Relaxed structures from a DFT study of Bi on Ta's site at the 1/2⟨111⟩ 71° mixed dislocation in Ta (Im-3m)

They can include metastable forms and reference structures, such as a clean host or a free molecule. Learned potentials proposed many of the starting structures, and made any amorphous part.

The defect in the dipole's cell (BiTa413), relaxed in PBEsol with the first 225 atoms held:
414
Lattice="30.8487 0 -0.4737 1.2608 27.9065 0.4453 0 0 8.5265" pbc="T T T"
Ta 30.353 10.195 -0.191
Ta 22.396 5.496 -0.124
Ta 30.56 5.538 -0.113
Ta 26.447 7.771 -0.126
Ta 18.468 7.927 -0.065
Ta 22.48 10.155 -0.084
Ta 14.782 10.532 0.032
Ta 14.874 15.332 0.028
Ta 7.152 10.682 0.148
Ta 10.999 13.112 0.087
Ta 7.092 15.407 0.147
Ta 3.541 8.005 0.234
Ta 10.897 8.396 0.165
Ta 3.28 12.8 0.208
Ta 4.018 3.467 0.433
Ta 8.194 5.916 0.442
Ta 8.321 1.388 0.553
Ta 12.544 3.618 0.685
Ta 25.112 5.465 0.83
Ta 16.938 5.655 0.817
Ta 29.119 7.811 0.797
Ta 25.105 10.104 0.831
Ta 21.11 7.844 0.857
Ta 17.312 10.373 0.935
Ta 13.34 8.198 1.018
Ta 13.573 13.009 0.996
Ta 13.613 17.757 0.997
Ta 9.647 20.142 1.04
Ta 5.534 22.376 1.026
Ta 9.606 24.735 1.019
Ta 5.402 26.893 0.951
Ta 6.077 8.172 1.098
Ta 9.707 10.812 1.052
Ta 5.829 12.969 1.112
Ta 9.69 15.467 1.05
Ta 5.74 17.719 1.105
Ta 13.751 26.983 1.077
Ta 2.086 10.318 1.183
Ta 2.459 5.63 1.303
Ta 2.677 1.157 1.415
Ta 6.875 3.611 1.431
Ta 11.108 1.388 1.567
Ta 15.388 3.482 1.689
Ta 11.217 5.923 1.664
Ta 27.736 10.117 1.745
Ta 27.831 5.48 1.782
Ta 19.676 5.563 1.765
Ta 23.771 7.785 1.788
Ta 19.88 10.25 1.843
Ta 15.867 8.04 1.885
Ta 8.526 8.387 1.937
Ta 16.119 12.861 1.906
Ta 8.203 26.988 1.936
Ta 12.26 10.707 1.957
Ta 8.401 13.1 2.016
Ta 12.291 15.434 1.957
Ta 8.356 17.796 2.011
Ta 12.322 20.127 1.968
Ta 8.263 22.433 1.974
Ta 12.353 24.729 1.994
Ta 4.626 10.489 2.079
Ta 0.728 12.636 2.148
Ta 4.515 15.278 2.082
Ta 0.925 7.888 2.187
Ta 1.184 3.33 2.306
Ta 5.258 5.752 2.266
Ta 5.515 1.293 2.397
Ta 9.711 3.66 2.478
Ta 13.907 1.295 2.568
Ta 22.396 5.496 2.718
Ta 30.56 5.538 2.73
Ta 14.147 5.773 2.69
Ta 26.447 7.771 2.716
Ta 30.353 10.195 2.651
Ta 18.468 7.927 2.778
Ta 22.48 10.155 2.758
Ta 14.782 10.532 2.874
Ta 10.998 13.112 2.929
Ta 14.874 15.332 2.871
Ta 10.988 17.809 2.925
Ta 10.982 22.448 2.926
Ta 6.848 24.683 2.892
Ta 10.978 27.022 2.926
Ta 10.897 8.396 3.007
Ta 7.152 10.682 2.99
Ta 7.092 15.407 2.989
Ta 6.974 20.103 2.959
Ta 3.541 8.005 3.076
Ta 3.28 12.8 3.051
Ta 4.018 3.467 3.275
Ta 8.194 5.916 3.284
Ta 8.321 1.388 3.396
Ta 12.544 3.618 3.527
Ta 29.119 7.81 3.639
Ta 25.112 5.465 3.672
Ta 16.938 5.655 3.659
Ta 21.11 7.844 3.699
Ta 25.105 10.104 3.673
Ta 17.312 10.373 3.777
Ta 13.573 13.009 3.838
Ta 13.613 17.757 3.839
Ta 5.402 26.893 3.793
Ta 6.078 8.172 3.94
Ta 13.341 8.199 3.86
Ta 9.707 10.812 3.894
Ta 9.69 15.466 3.893
Ta 5.74 17.719 3.947
Ta 9.647 20.142 3.882
Ta 5.534 22.376 3.869
Ta 9.606 24.735 3.861
Ta 13.751 26.983 3.919
Ta 2.086 10.318 4.026
Ta 5.829 12.969 3.954
Ta 2.459 5.63 4.145
Ta 2.677 1.157 4.257
Ta 6.875 3.611 4.273
Ta 11.108 1.388 4.409
Ta 15.388 3.482 4.531
Ta 11.216 5.923 4.506
Ta 27.831 5.48 4.624
Ta 19.676 5.563 4.607
Ta 23.771 7.785 4.63
Ta 27.736 10.117 4.587
Ta 15.867 8.04 4.727
Ta 19.88 10.25 4.685
Ta 16.119 12.861 4.748
Ta 8.527 8.387 4.779
Ta 12.26 10.707 4.799
Ta 12.291 15.434 4.799
Ta 12.322 20.127 4.81
Ta 8.263 22.433 4.816
Ta 12.353 24.729 4.836
Ta 8.203 26.988 4.778
Ta 4.626 10.489 4.921
Ta 8.401 13.1 4.858
Ta 4.515 15.278 4.924
Ta 8.356 17.796 4.853
Ta 0.925 7.888 5.029
Ta 0.728 12.636 4.99
Ta 1.184 3.33 5.148
Ta 5.258 5.752 5.108
Ta 5.515 1.293 5.239
Ta 9.711 3.66 5.32
Ta 13.907 1.295 5.41
Ta 14.147 5.773 5.532
Ta 30.353 10.195 5.493
Ta 22.396 5.496 5.561
Ta 30.56 5.538 5.572
Ta 26.447 7.771 5.558
Ta 18.468 7.927 5.62
Ta 22.48 10.155 5.601
Ta 14.782 10.532 5.716
Ta 14.874 15.332 5.713
Ta 6.848 24.683 5.734
Ta 10.897 8.396 5.849
Ta 7.152 10.682 5.833
Ta 10.999 13.113 5.771
Ta 7.092 15.407 5.831
Ta 10.988 17.809 5.767
Ta 6.974 20.103 5.801
Ta 10.982 22.448 5.768
Ta 10.978 27.022 5.768
Ta 3.541 8.005 5.918
Ta 3.28 12.8 5.893
Ta 4.018 3.467 6.117
Ta 8.194 5.916 6.127
Ta 8.321 1.388 6.238
Ta 12.544 3.618 6.369
Ta 25.112 5.465 6.514
Ta 16.938 5.655 6.501
Ta 21.11 7.843 6.541
Ta 29.119 7.811 6.482
Ta 25.105 10.104 6.515
Ta 17.312 10.373 6.619
Ta 5.402 26.893 6.635
Ta 13.341 8.198 6.702
Ta 9.707 10.812 6.736
Ta 13.573 13.009 6.68
Ta 9.69 15.467 6.735
Ta 13.613 17.757 6.681
Ta 9.647 20.142 6.724
Ta 5.534 22.376 6.711
Ta 9.606 24.735 6.703
Ta 6.077 8.172 6.782
Ta 5.829 12.969 6.796
Ta 5.74 17.719 6.789
Ta 13.751 26.983 6.761
Ta 2.086 10.318 6.868
Ta 2.459 5.63 6.987
Ta 2.677 1.157 7.099
Ta 6.875 3.611 7.115
Ta 11.108 1.388 7.251
Ta 11.217 5.923 7.347
Ta 15.388 3.482 7.373
Ta 19.676 5.563 7.45
Ta 27.736 10.117 7.43
Ta 27.831 5.48 7.467
Ta 23.771 7.785 7.473
Ta 19.88 10.25 7.527
Ta 15.867 8.04 7.57
Ta 8.527 8.387 7.621
Ta 12.26 10.707 7.641
Ta 16.119 12.861 7.591
Ta 12.291 15.434 7.642
Ta 8.203 26.988 7.62
Ta 8.401 13.1 7.7
Ta 8.356 17.796 7.695
Ta 12.322 20.127 7.653
Ta 8.263 22.433 7.659
Ta 12.353 24.729 7.678
Ta 4.626 10.49 7.763
Ta 0.728 12.636 7.832
Ta 4.515 15.278 7.767
Ta 0.925 7.888 7.871
Ta 1.184 3.33 7.99
Ta 5.258 5.752 7.95
Ta 5.515 1.293 8.081
Ta 9.712 3.66 8.162
Ta 13.907 1.295 8.252
Ta 14.147 5.772 8.374
Ta 10.988 17.809 8.61
Ta 6.974 20.103 8.643
Ta 10.982 22.448 8.611
Ta 6.848 24.683 8.577
Ta 10.978 27.022 8.611
Ta 22.347 0.939 -0.159
Ta 18.209 3.349 -0.176
Ta 30.263 14.946 -0.2
Ta 26.487 3.182 -0.103
Ta 26.404 12.448 -0.138
Ta 22.517 14.891 -0.086
Ta 30.696 1.028 -0.035
Ta 18.658 12.706 -0.025
Ta 19.139 22.249 0.098
Ta 19.354 26.753 0.208
Ta 23.471 24.398 0.303
Ta 27.779 26.528 0.369
Ta 28.111 22.009 0.52
Ta 16.727 1.164 0.713
Ta 25.116 0.895 0.835
Ta 20.989 3.245 0.793
Ta 29.001 12.508 0.767
Ta 25.098 14.797 0.825
Ta 28.937 17.236 0.761
Ta 25.141 19.486 0.791
Ta 29.245 3.232 0.864
Ta 21.218 12.573 0.887
Ta 17.426 15.192 0.941
Ta 21.288 17.354 0.883
Ta 17.607 19.982 0.977
Ta 13.694 22.418 1.037
Ta 1.256 24.462 0.955
Ta 1.705 19.904 1.142
Ta 21.905 22.122 1.081
Ta 17.879 24.564 1.098
Ta 1.962 15.114 1.177
Ta 22.16 26.65 1.215
Ta 26.426 24.264 1.307
Ta 30.594 26.631 1.363
Ta 30.896 22.162 1.501
Ta 19.549 1.032 1.701
Ta 27.691 14.816 1.739
Ta 31.46 17.428 1.672
Ta 27.892 0.929 1.82
Ta 23.74 3.184 1.767
Ta 23.804 12.475 1.797
Ta 19.969 15.041 1.85
Ta 23.823 17.182 1.794
Ta 27.523 19.538 1.801
Ta 16.206 17.66 1.913
Ta 20.204 19.855 1.871
Ta 4.07 24.587 1.927
Ta 4.32 20.02 2.039
Ta 16.411 22.351 1.991
Ta 20.705 24.427 2.075
Ta 16.542 26.885 2.068
Ta 24.997 21.993 2.24
Ta 24.991 26.521 2.201
Ta 29.249 24.308 2.333
Ta 30.26 14.949 2.641
Ta 29.989 19.751 2.632
Ta 22.35 0.925 2.688
Ta 26.487 3.18 2.739
Ta 18.208 3.348 2.666
Ta 26.405 12.446 2.705
Ta 26.384 17.106 2.701
Ta 22.733 19.695 2.714
Ta 30.695 1.027 2.806
Ta 18.659 12.707 2.816
Ta 22.52 14.888 2.756
Ta 18.768 17.528 2.82
Ta 2.575 26.761 2.819
Ta 14.977 20.07 2.898
Ta 19.148 22.249 2.941
Ta 2.802 22.282 2.927
Ta 3.154 17.594 3.042
Ta 15.105 24.669 2.966
Ta 23.547 24.284 3.111
Ta 19.359 26.747 3.052
Ta 27.788 26.533 3.21
Ta 27.942 21.998 3.336
Ta 16.73 1.161 3.555
Ta 20.988 3.243 3.637
Ta 29.001 12.508 3.609
Ta 28.934 17.238 3.606
Ta 25.164 19.494 3.621
Ta 25.112 0.887 3.676
Ta 29.247 3.234 3.707
Ta 21.219 12.572 3.728
Ta 25.098 14.797 3.67
Ta 21.296 17.354 3.722
Ta 17.427 15.193 3.783
Ta 17.615 19.981 3.818
Ta 1.249 24.452 3.799
Ta 21.947 22.11 3.921
Ta 13.695 22.418 3.879
Ta 17.889 24.562 3.941
Ta 1.961 15.115 4.019
Ta 1.695 19.907 3.981
Ta 22.183 26.616 4.042
Ta 26.396 24.235 4.13
Ta 30.594 26.625 4.203
Ta 30.868 22.162 4.339
Ta 19.552 1.024 4.543
Ta 31.458 17.427 4.51
Ta 23.74 3.184 4.607
Ta 23.804 12.475 4.639
Ta 27.692 14.817 4.582
Ta 23.827 17.176 4.633
Ta 27.893 0.932 4.663
Ta 19.967 15.035 4.69
Ta 27.54 19.536 4.676
Ta 20.202 19.855 4.71
Ta 16.205 17.66 4.755
Ta 16.411 22.352 4.832
Ta 4.07 24.586 4.769
Ta 4.319 20.021 4.88
Ta 24.812 21.99 4.925
Ta 20.709 24.419 4.925
Ta 16.544 26.884 4.908
Ta 24.988 26.517 5.045
Ta 29.25 24.315 5.179
Ta 22.345 0.931 5.53
Ta 18.211 3.346 5.507
Ta 26.405 12.447 5.546
Ta 30.26 14.947 5.485
Ta 26.376 17.102 5.543
Ta 22.709 19.644 5.546
Ta 30.011 19.746 5.474
Ta 30.697 1.029 5.648
Ta 26.487 3.181 5.581
Ta 22.517 14.887 5.599
Ta 18.659 12.707 5.659
Ta 18.763 17.524 5.659
Ta 14.974 20.069 5.74
Ta 2.579 26.762 5.659
Ta 19.124 22.248 5.778
Ta 2.801 22.28 5.768
Ta 15.105 24.669 5.809
Ta 3.154 17.593 5.883
Ta 23.533 24.311 5.936
Ta 19.36 26.751 5.894
Ta 27.806 26.566 6.036
Ta 28.063 22.007 6.178
Ta 16.729 1.163 6.396
Ta 28.936 17.238 6.445
Ta 25.114 0.903 6.523
Ta 20.989 3.245 6.478
Ta 29.247 3.235 6.548
Ta 29.001 12.508 6.451
Ta 25.095 14.793 6.513
Ta 25.155 19.513 6.45
Ta 21.218 12.572 6.571
Ta 17.425 15.192 6.624
Ta 21.289 17.345 6.572
Ta 1.259 24.456 6.641
Ta 17.602 19.98 6.659
Ta 21.857 22.106 6.738
Ta 13.694 22.418 6.722
Ta 1.708 19.903 6.825
Ta 17.882 24.568 6.785
Ta 1.962 15.114 6.861
Ta 26.487 24.337 6.94
Ta 22.187 26.612 6.885
Ta 30.604 26.634 7.049
Ta 30.889 22.164 7.183
Ta 19.548 1.031 7.377
Ta 27.691 14.82 7.426
Ta 31.464 17.424 7.354
Ta 27.895 0.933 7.512
Ta 23.74 3.186 7.45
Ta 23.803 12.474 7.483
Ta 19.963 15.034 7.533
Ta 23.822 17.187 7.471
Ta 27.567 19.513 7.501
Ta 16.203 17.659 7.597
Ta 20.179 19.845 7.553
Ta 4.073 24.588 7.611
Ta 4.323 20.021 7.722
Ta 16.409 22.353 7.678
Ta 20.696 24.427 7.769
Ta 16.542 26.887 7.752
Bi 24.908 22.065 7.858
Ta 24.991 26.524 7.886
Ta 29.266 24.32 8.012
Ta 30.013 19.745 8.32
Ta 26.377 17.113 8.389
Ta 22.667 19.65 8.389
Ta 18.759 17.524 8.504
Ta 2.58 26.765 8.502
Ta 14.975 20.07 8.583
Ta 2.805 22.284 8.608
Ta 3.156 17.593 8.726
Ta 15.102 24.671 8.651

The defect in the dipole's cell (BiTa413), relaxed in PBEsol with the first 219 atoms held:
414
Lattice="30.8487 0 -0.4737 1.2608 27.9065 0.4453 0 0 8.5265" pbc="T T T"
Ta 30.353 10.195 -0.191
Ta 30.56 5.538 -0.113
Ta 26.447 7.771 -0.126
Ta 18.468 7.927 -0.065
Ta 22.48 10.155 -0.084
Ta 30.692 1.021 -0.037
Ta 14.782 10.532 0.032
Ta 7.152 10.682 0.148
Ta 10.999 13.112 0.087
Ta 7.092 15.407 0.147
Ta 3.541 8.005 0.234
Ta 10.897 8.396 0.165
Ta 3.28 12.8 0.208
Ta 4.018 3.467 0.433
Ta 8.194 5.916 0.442
Ta 8.321 1.388 0.553
Ta 12.544 3.618 0.685
Ta 25.112 5.465 0.83
Ta 16.938 5.655 0.817
Ta 29.119 7.811 0.797
Ta 25.105 10.104 0.831
Ta 29 12.507 0.767
Ta 29.246 3.231 0.864
Ta 21.11 7.844 0.857
Ta 17.312 10.373 0.935
Ta 13.34 8.198 1.018
Ta 13.573 13.009 0.996
Ta 9.647 20.142 1.04
Ta 5.534 22.376 1.026
Ta 9.606 24.735 1.019
Ta 5.402 26.893 0.951
Ta 6.077 8.172 1.098
Ta 9.707 10.812 1.052
Ta 5.829 12.969 1.112
Ta 9.69 15.467 1.05
Ta 5.74 17.719 1.105
Ta 2.086 10.318 1.183
Ta 1.963 15.114 1.179
Ta 2.459 5.63 1.303
Ta 2.677 1.157 1.415
Ta 6.875 3.611 1.431
Ta 11.108 1.388 1.567
Ta 11.217 5.923 1.664
Ta 27.736 10.117 1.745
Ta 27.831 5.48 1.782
Ta 23.771 7.785 1.788
Ta 19.88 10.25 1.843
Ta 15.867 8.04 1.885
Ta 8.526 8.387 1.937
Ta 4.061 24.584 1.924
Ta 8.203 26.988 1.936
Ta 12.26 10.707 1.957
Ta 8.401 13.1 2.016
Ta 12.291 15.434 1.957
Ta 8.356 17.796 2.011
Ta 4.319 20.026 2.043
Ta 8.263 22.433 1.974
Ta 4.626 10.489 2.079
Ta 0.728 12.636 2.148
Ta 4.515 15.278 2.082
Ta 0.925 7.888 2.187
Ta 1.184 3.33 2.306
Ta 5.258 5.752 2.266
Ta 5.515 1.293 2.397
Ta 9.711 3.66 2.478
Ta 30.56 5.538 2.73
Ta 14.147 5.773 2.69
Ta 26.447 7.771 2.716
Ta 30.353 10.195 2.651
Ta 30.692 1.021 2.806
Ta 18.468 7.927 2.778
Ta 22.48 10.155 2.758
Ta 2.568 26.757 2.815
Ta 14.782 10.532 2.874
Ta 10.998 13.112 2.929
Ta 10.988 17.809 2.925
Ta 2.786 22.284 2.927
Ta 6.848 24.683 2.892
Ta 10.978 27.022 2.926
Ta 10.897 8.396 3.007
Ta 7.152 10.682 2.99
Ta 7.092 15.407 2.989
Ta 3.157 17.596 3.046
Ta 6.974 20.103 2.959
Ta 3.541 8.005 3.076
Ta 3.28 12.8 3.051
Ta 4.018 3.467 3.275
Ta 8.194 5.916 3.284
Ta 8.321 1.388 3.396
Ta 12.544 3.618 3.527
Ta 29.119 7.81 3.639
Ta 29 12.507 3.609
Ta 29.246 3.231 3.706
Ta 25.112 5.465 3.672
Ta 16.938 5.655 3.659
Ta 21.11 7.844 3.699
Ta 25.105 10.104 3.673
Ta 17.312 10.373 3.777
Ta 13.573 13.009 3.838
Ta 5.402 26.893 3.793
Ta 6.078 8.172 3.94
Ta 13.341 8.199 3.86
Ta 9.707 10.812 3.894
Ta 9.69 15.466 3.893
Ta 5.74 17.719 3.947
Ta 9.647 20.142 3.882
Ta 5.534 22.376 3.869
Ta 9.606 24.735 3.861
Ta 2.086 10.318 4.026
Ta 5.829 12.969 3.954
Ta 1.963 15.114 4.021
Ta 2.459 5.63 4.145
Ta 2.677 1.157 4.257
Ta 6.875 3.611 4.273
Ta 11.108 1.388 4.409
Ta 11.216 5.923 4.506
Ta 27.831 5.48 4.624
Ta 23.771 7.785 4.63
Ta 27.736 10.117 4.587
Ta 15.867 8.04 4.727
Ta 19.88 10.25 4.685
Ta 8.527 8.387 4.779
Ta 12.26 10.707 4.799
Ta 12.291 15.434 4.799
Ta 8.263 22.433 4.816
Ta 4.061 24.584 4.767
Ta 8.203 26.988 4.778
Ta 4.626 10.489 4.921
Ta 8.401 13.1 4.858
Ta 4.515 15.278 4.924
Ta 8.356 17.796 4.853
Ta 4.319 20.026 4.885
Ta 0.925 7.888 5.029
Ta 0.728 12.636 4.99
Ta 1.184 3.33 5.148
Ta 5.258 5.752 5.108
Ta 5.515 1.293 5.239
Ta 9.711 3.66 5.32
Ta 14.147 5.773 5.532
Ta 30.353 10.195 5.493
Ta 30.692 1.021 5.648
Ta 30.56 5.538 5.572
Ta 26.447 7.771 5.558
Ta 18.468 7.927 5.62
Ta 22.48 10.155 5.601
Ta 14.782 10.532 5.716
Ta 6.848 24.683 5.734
Ta 2.568 26.757 5.657
Ta 10.897 8.396 5.849
Ta 7.152 10.682 5.833
Ta 10.999 13.113 5.771
Ta 7.092 15.407 5.831
Ta 10.988 17.809 5.767
Ta 6.974 20.103 5.801
Ta 2.786 22.284 5.769
Ta 10.978 27.022 5.768
Ta 3.541 8.005 5.918
Ta 3.28 12.8 5.893
Ta 3.157 17.596 5.889
Ta 4.018 3.467 6.117
Ta 8.194 5.916 6.127
Ta 8.321 1.388 6.238
Ta 12.544 3.618 6.369
Ta 29.246 3.231 6.548
Ta 25.112 5.465 6.514
Ta 16.938 5.655 6.501
Ta 21.11 7.843 6.541
Ta 29.119 7.811 6.482
Ta 25.105 10.104 6.515
Ta 29 12.507 6.451
Ta 17.312 10.373 6.619
Ta 5.402 26.893 6.635
Ta 13.341 8.198 6.702
Ta 9.707 10.812 6.736
Ta 13.573 13.009 6.68
Ta 9.69 15.467 6.735
Ta 9.647 20.142 6.724
Ta 5.534 22.376 6.711
Ta 9.606 24.735 6.703
Ta 6.077 8.172 6.782
Ta 5.829 12.969 6.796
Ta 5.74 17.719 6.789
Ta 2.086 10.318 6.868
Ta 1.963 15.114 6.864
Ta 2.459 5.63 6.987
Ta 2.677 1.157 7.099
Ta 6.875 3.611 7.115
Ta 11.108 1.388 7.251
Ta 11.217 5.923 7.347
Ta 27.736 10.117 7.43
Ta 27.831 5.48 7.467
Ta 23.771 7.785 7.473
Ta 19.88 10.25 7.527
Ta 15.867 8.04 7.57
Ta 8.527 8.387 7.621
Ta 12.26 10.707 7.641
Ta 12.291 15.434 7.642
Ta 4.061 24.584 7.609
Ta 8.203 26.988 7.62
Ta 8.401 13.1 7.7
Ta 8.356 17.796 7.695
Ta 4.319 20.026 7.727
Ta 8.263 22.433 7.659
Ta 4.626 10.49 7.763
Ta 0.728 12.636 7.832
Ta 4.515 15.278 7.767
Ta 0.925 7.888 7.871
Ta 1.184 3.33 7.99
Ta 5.258 5.752 7.95
Ta 5.515 1.293 8.081
Ta 9.712 3.66 8.162
Ta 14.147 5.772 8.374
Ta 2.568 26.757 8.5
Ta 10.988 17.809 8.61
Ta 6.974 20.103 8.643
Ta 2.786 22.284 8.612
Ta 6.848 24.683 8.577
Ta 10.978 27.022 8.611
Ta 3.157 17.596 8.731
Ta 18.211 3.349 -0.175
Ta 30.263 14.947 -0.2
Ta 22.342 0.944 -0.148
Ta 26.49 3.183 -0.104
Ta 22.396 5.498 -0.122
Ta 26.404 12.447 -0.14
Ta 22.515 14.887 -0.087
Ta 18.657 12.704 -0.027
Ta 14.866 15.327 0.028
Ta 19.077 22.234 0.085
Ta 23.654 24.38 0.227
Ta 19.373 26.74 0.22
Ta 27.798 26.542 0.374
Ta 27.962 22.01 0.49
Ta 16.732 1.162 0.711
Ta 25.12 0.9 0.843
Ta 20.987 3.248 0.797
Ta 25.097 14.801 0.824
Ta 28.935 17.239 0.758
Ta 25.139 19.512 0.752
Ta 21.218 12.573 0.883
Ta 17.421 15.186 0.935
Ta 21.288 17.349 0.864
Ta 13.603 17.756 0.997
Ta 17.592 19.965 0.971
Ta 13.695 22.422 1.043
Ta 1.241 24.451 0.959
Ta 1.699 19.907 1.148
Bi 22.007 22.157 1.14
Ta 17.888 24.562 1.108
Ta 13.753 26.984 1.08
Ta 22.196 26.614 1.207
Ta 26.432 24.275 1.3
Ta 30.593 26.63 1.365
Ta 30.855 22.164 1.492
Ta 19.558 1.038 1.699
Ta 15.387 3.483 1.693
Ta 27.694 14.817 1.736
Ta 31.461 17.429 1.673
Ta 27.896 0.933 1.825
Ta 23.74 3.189 1.768
Ta 19.675 5.565 1.768
Ta 23.802 12.475 1.794
Ta 19.967 15.035 1.841
Ta 23.818 17.194 1.784
Ta 27.525 19.545 1.804
Ta 16.115 12.855 1.907
Ta 16.193 17.655 1.908
Ta 20.153 19.807 1.857
Ta 12.314 20.129 1.968
Ta 16.413 22.345 1.993
Ta 12.352 24.733 1.996
Ta 16.541 26.886 2.072
Ta 25.167 22.003 2.182
Ta 20.651 24.526 2.153
Ta 24.987 26.528 2.205
Ta 29.252 24.322 2.337
Ta 13.905 1.297 2.571
Ta 30.263 14.948 2.641
Ta 29.997 19.747 2.639
Ta 22.344 0.937 2.692
Ta 26.487 3.18 2.739
Ta 18.212 3.348 2.667
Ta 22.396 5.498 2.721
Ta 26.403 12.448 2.702
Ta 26.383 17.107 2.69
Ta 22.73 19.664 2.723
Ta 18.657 12.705 2.815
Ta 22.519 14.892 2.752
Ta 18.751 17.506 2.816
Ta 14.867 15.328 2.87
Ta 14.968 20.07 2.898
Ta 10.981 22.45 2.926
Ta 19.125 22.243 2.963
Ta 15.109 24.668 2.972
Ta 23.578 24.307 3.116
Ta 19.343 26.785 3.074
Ta 27.785 26.538 3.215
Ta 27.976 22.012 3.335
Ta 16.732 1.163 3.561
Ta 20.988 3.246 3.64
Ta 28.936 17.241 3.601
Ta 25.163 19.49 3.599
Ta 25.117 0.896 3.677
Ta 21.219 12.575 3.725
Ta 25.098 14.797 3.663
Ta 21.296 17.361 3.705
Ta 17.424 15.19 3.781
Ta 13.606 17.757 3.841
Ta 17.608 19.974 3.812
Ta 1.238 24.451 3.802
Ta 13.694 22.421 3.881
Ta 17.896 24.561 3.945
Ta 13.753 26.983 3.923
Ta 1.696 19.907 3.99
Ta 21.97 22.126 4.024
Ta 22.196 26.611 4.045
Ta 26.399 24.258 4.142
Ta 30.586 26.626 4.209
Ta 30.85 22.164 4.335
Ta 19.558 1.023 4.546
Ta 15.387 3.482 4.535
Ta 31.462 17.427 4.515
Ta 23.74 3.187 4.609
Ta 19.676 5.564 4.61
Ta 23.805 12.474 4.637
Ta 27.694 14.817 4.578
Ta 23.832 17.179 4.626
Ta 27.894 0.932 4.667
Ta 16.116 12.856 4.748
Ta 19.969 15.037 4.681
Ta 27.548 19.535 4.651
Ta 20.204 19.852 4.692
Ta 16.201 17.658 4.75
Ta 12.315 20.13 4.81
Ta 16.412 22.346 4.836
Ta 12.353 24.731 4.838
Ta 16.546 26.879 4.917
Ta 24.899 21.988 4.981
Ta 20.711 24.42 4.959
Ta 24.996 26.533 5.046
Ta 29.235 24.307 5.18
Ta 13.907 1.294 5.413
Ta 22.339 0.928 5.531
Ta 18.21 3.347 5.51
Ta 26.405 12.446 5.544
Ta 30.264 14.946 5.483
Ta 26.387 17.108 5.537
Ta 22.726 19.667 5.544
Ta 30.005 19.746 5.484
Ta 26.49 3.183 5.581
Ta 22.395 5.497 5.562
Ta 22.518 14.889 5.596
Ta 18.658 12.704 5.656
Ta 14.867 15.328 5.712
Ta 18.762 17.514 5.653
Ta 14.974 20.067 5.739
Ta 19.166 22.23 5.796
Ta 10.98 22.451 5.768
Ta 15.118 24.667 5.815
Ta 23.564 24.282 5.942
Ta 19.365 26.752 5.905
Ta 27.786 26.53 6.052
Ta 27.93 21.998 6.177
Ta 16.735 1.157 6.403
Ta 28.939 17.236 6.442
Ta 25.166 19.511 6.442
Ta 25.119 0.899 6.519
Ta 20.986 3.245 6.48
Ta 25.099 14.799 6.507
Ta 21.219 12.573 6.566
Ta 17.421 15.183 6.62
Ta 21.306 17.344 6.555
Ta 1.238 24.449 6.644
Ta 13.604 17.757 6.681
Ta 17.599 19.97 6.654
Ta 21.966 22.108 6.746
Ta 13.698 22.421 6.723
Ta 1.699 19.907 6.832
Ta 17.906 24.55 6.796
Ta 13.755 26.982 6.763
Ta 22.189 26.607 6.894
Ta 26.405 24.267 6.987
Ta 30.588 26.626 7.049
Ta 30.85 22.162 7.179
Ta 19.554 1.028 7.388
Ta 15.389 3.48 7.377
Ta 27.694 14.817 7.422
Ta 31.462 17.428 7.358
Ta 27.897 0.934 7.508
Ta 23.74 3.188 7.451
Ta 19.675 5.564 7.451
Ta 23.804 12.474 7.479
Ta 19.964 15.032 7.523
Ta 23.837 17.167 7.464
Ta 27.542 19.533 7.497
Ta 20.167 19.797 7.511
Ta 16.116 12.857 7.591
Ta 16.195 17.651 7.592
Ta 12.313 20.13 7.652
Ta 16.39 22.344 7.67
Ta 12.353 24.731 7.68
Ta 25.045 21.998 7.816
Ta 20.716 24.431 7.785
Ta 16.549 26.882 7.758
Ta 25.016 26.57 7.875
Ta 29.25 24.312 8.02
Ta 13.907 1.295 8.255
Ta 30.006 19.744 8.327
Ta 26.387 17.106 8.378
Ta 22.704 19.639 8.361
Ta 18.756 17.508 8.502
Ta 14.966 20.066 8.583
Ta 10.979 22.451 8.61
Ta 15.11 24.672 8.658
